Computed values

Calculations on ordered Ta0.8Nb0.2Mo (P4/mmm) with r²SCAN yield an interband imaginary permittivity ε″ at 0.5 eV of 46, an interband imaginary permittivity ε″ at 0.75 eV of 32, an interband imaginary permittivity ε″ at 1 eV of 28, an interband imaginary permittivity ε″ at 1.25 eV of 29, an interband imaginary permittivity ε″ at 1.5 eV of 20 and an interband imaginary permittivity ε″ at 2 eV of 16.

With r²SCAN, we obtain for CoRuTe4 (P21/c) a net magnetization of 0.16 Bohr magnetons per atom.

Calculations on Pd6Au5Ge (Immm) with r²SCAN yield a cell volume per atom of 16.0 Å^3/atom.

With r²SCAN, we obtain for Sr2Mg2Au (C2/c) a DOS at EF of 0.65 per eV per atom.

Calculations on Zn2Mn(PO4)2 (P-1) with r2SCAN+U yield an electron effective mass along an axis tilted 17 degrees from [110] of 0.41 m_e, an electron effective mass at 21° from the normal to the ac plane of 0.46 m_e and an electron effective mass along an axis tilted 16 degrees from [1−1−1] of 0.48 m_e.

Calculations on CuP4 (P21/c) with r²SCAN yield a small-sphere absorption in water over the 400–700 nm range of 9.3 μm²/μm³ and a small-sphere absorption in water over the 700–1350 nm range of 8.5 μm²/μm³.

Calculations on Cs2MnBr5 (P4/mmm) with r2SCAN+U+rVV10 yield an electron effective mass of 7.70 m_e.

Calculations on Mo3Rh5 (Amm2) with r²SCAN yield a free-carrier plasma energy without interband screening of 4.27 eV, a lowest of the three principal unscreened plasma energies of 3.60 eV, a lowest plasmon energy of 10.50 eV, a solar absorptance at zero transmittance of 32 %, a visible light transmittance of a 10 nm film of 9 % and a width of the energy range where the principal components of Re ε differ in sign of 0.00 eV.